DFT results

LAK on r2SCAN geometries predicts that an O atom (bonded to 2 Ga and 1 Zn; 3.33 Å from the defect) at interstitial H (charge +1; as a hydroxyl; nearest metals Ga at 2.4 Å, Zn at 2.7 Å, Zn at 2.9 Å, Zn at 2.9 Å and Ga at 3.1 Å) in amorphous InGaZnO4 of low density (5.24 g/cm³) (remark: such values missed their lab check; a learned potential made the glass) has a ¹⁷O C_Q of -3.66 MHz.